Simulation summary

Crystal  System  Method  Remark  Result
H_i in a-In-Zn-O (In:Zn = 2:1)  sample #6, 168 atoms  r2SCAN  a learned potential made the glass; not checked against measurements  all-O-site mean energy relative to the global minimum found, q = +1 0.55 eV; energy standard deviation across all O sites, charge +1 0.34 eV
hydrogen interstitial (H_i) in amorphous InGaZnO4  sample #5, 168 atoms  r2SCAN  a learned potential made the glass; not checked against measurements  all-O-site mean energy relative to the global minimum found, q = +1 0.88 eV; energy standard deviation across all O sites, charge +1 0.40 eV
oxygen vacancy in amorphous In–Ga–O (In:Ga = 1:5)  sample #1, 180 atoms  r2SCAN  a learned potential made the glass; not checked against measurements  mean ΔE over all O sites (local relaxation only, reference: most stable form found), charge +2 1.95 eV; spread (standard deviation) of the site energies over all O sites in charge state +2, each locally relaxed 0.89 eV
V_O defect in amorphous In-Ga-Zn oxide, In/Ga/Zn = 1/1/2  sample #1, 162 atoms  r2SCAN  a learned potential made the glass; not checked against measurements  mean ΔE over all O sites (local relaxation only, reference: most stable form found), charge +2 1.72 eV; spread (standard deviation) of the site energies over all O sites in charge state +2, each locally relaxed 0.68 eV
amorphous indium gallium zinc oxide (In:Ga:Zn = 3:2:1 in atomic ratio) with interstitial hydrogen  sample #4, 174 atoms  r2SCAN  a learned potential made the glass; not checked against measurements  all-O-site mean energy relative to the global minimum found, q = +1 0.85 eV; energy standard deviation across all O sites, charge +1 0.39 eV
V_O defect in amorphous In-Ga-Zn oxide, In/Ga/Zn = 1/3/2  sample #2, 168 atoms  r2SCAN  a learned potential made the glass; not checked against measurements  mean ΔE over all O sites (local relaxation only, reference: most stable form found), charge +2 1.98 eV; spread (standard deviation) of the site energies over all O sites in charge state +2, each locally relaxed 0.91 eV
H_i in a-Ga-Zn-O (Ga:Zn = 1:1)  sample #6, 162 atoms  r2SCAN  a learned potential made the glass; not checked against measurements  all-O-site mean energy relative to the global minimum found, q = +1 0.82 eV; energy standard deviation across all O sites, charge +1 0.40 eV
interstitial H in amorphous In-Sn-Zn oxide (In:Sn:Zn = 3:1:2)  145-atom sample no. 4  r2SCAN  a learned potential made the glass; not checked against measurements  all-O-site mean energy relative to the global minimum found, q = +1 0.61 eV; energy standard deviation across all O sites, charge +1 0.39 eV
oxygen vacancy (V_O) in a-Ga2O3  sample #7, 180 atoms  r2SCAN  a learned potential made the glass; not checked against measurements  mean ΔE over all O sites (local relaxation only, reference: most stable form found), charge +2 1.96 eV; spread (standard deviation) of the site energies over all O sites in charge state +2, each locally relaxed 0.77 eV
H_i in a-Ga-Zn-O (Ga:Zn = 5:1)  sample #7, 174 atoms  r2SCAN  a learned potential made the glass; not checked against measurements  all-O-site mean energy relative to the global minimum found, q = +1 0.66 eV; energy standard deviation across all O sites, charge +1 0.37 eV
V_O defect in amorphous In-Ga-Zn oxide, In/Ga/Zn = 3/1/2  sample #6, 168 atoms  r2SCAN  a learned potential made the glass; not checked against measurements  mean ΔE over all O sites (local relaxation only, reference: most stable form found), charge +2 1.24 eV; spread (standard deviation) of the site energies over all O sites in charge state +2, each locally relaxed 0.75 eV
an O vacancy in amorphous In-Zn oxide (In:Zn = 1:3)  153-atom sample no. 3  r2SCAN  a learned potential made the glass; not checked against measurements  mean ΔE over all O sites (local relaxation only, reference: most stable form found), charge +2 1.62 eV; spread (standard deviation) of the site energies over all O sites in charge state +2, each locally relaxed 0.63 eV
interstitial H in amorphous In2O3  180-atom sample no. 3  r2SCAN  a learned potential made the glass; not checked against measurements  all-O-site mean energy relative to the global minimum found, q = +1 0.93 eV; energy standard deviation across all O sites, charge +1 0.41 eV
V_O defect in amorphous In-Ga-Zn oxide, In/Ga/Zn = 4/1/1  sample #7, 174 atoms  r2SCAN  a learned potential made the glass; not checked against measurements  mean ΔE over all O sites (local relaxation only, reference: most stable form found), charge +2 1.49 eV; spread (standard deviation) of the site energies over all O sites in charge state +2, each locally relaxed 0.69 eV
an O vacancy in amorphous Ga-Zn oxide (Ga:Zn = 2:1)  168-atom sample no. 1  r2SCAN  a learned potential made the glass; not checked against measurements  mean ΔE over all O sites (local relaxation only, reference: most stable form found), charge +2 2.31 eV; spread (standard deviation) of the site energies over all O sites in charge state +2, each locally relaxed 0.92 eV
amorphous indium gallium zinc oxide (In:Ga:Zn = 3:1:1 in atomic ratio) with interstitial hydrogen  sample #2, 168 atoms  r2SCAN  a learned potential made the glass; not checked against measurements  all-O-site mean energy relative to the global minimum found, q = +1 0.90 eV; energy standard deviation across all O sites, charge +1 0.40 eV
amorphous indium gallium zinc oxide (In:Ga:Zn = 10:1:1 in atomic ratio) with interstitial hydrogen  sample #5, 177 atoms  r2SCAN  a learned potential made the glass; not checked against measurements  all-O-site mean energy relative to the global minimum found, q = +1 0.83 eV; energy standard deviation across all O sites, charge +1 0.40 eV